DFT results

ZrRhSb [F-43m] | PBEsol (remark: doubtful) | static relative permittivity 22.7
CdAl2S4 [P-42m] | N12 | static relative permittivity 8.0
ordered KBa<sub>0.5</sub>Sr<sub>0.5</sub>I<sub>3</sub> [R3], -1.5% (0001) biaxial strain | r2SCAN | static relative permittivity 5.7
ordered BeHg<sub>0.5</sub>Zn<sub>0.5</sub>Te<sub>2</sub> [Pmm2] | PBEsol | static relative permittivity 12.5
IrLiSe2 [P-3m1] | PBEsol (remark: doubtful) | static relative permittivity 20.1
enargite-type Cu<sub>3</sub>PS<sub>4</sub>, -0.5% (010) biaxial strain | r2SCAN | static relative permittivity 9.9
NaPbIrH<sub>6</sub> [P3m1] | PBEsol | static relative permittivity 24.9
ordered Mg<sub>0.5</sub>Cd<sub>0.25</sub>Zn<sub>0.25</sub>S [R3m] | PBEsol (remark: doubtful) | static relative permittivity 28.0